Computed values

Crystal & System & Functional & Remark & Initial-state chemical shift of the O 1s binding energy from its mean in the defect-free film [eV] & Change in the atom's initial-state O 1s binding energy on introducing the defect [eV] \\
\hline
a-InGaZnO$_4$ model prepared by cooling at 3 K/ps & O atom (bonded to 2 Ga and 1 Zn; 2.86 Å from the defect) at an O vacancy (charge 0; the missing O was bonded to 1 In, 1 Ga and 2 Zn; nearest metals Ga at 1.6 Å, Zn at 1.9 Å, Zn at 2.5 Å, In at 2.5 Å and Ga at 3.5 Å) & r2SCAN & not checked against measurements; a learned potential made the glass; with the core hole its sign may differ & 0.08 & -0.09 \\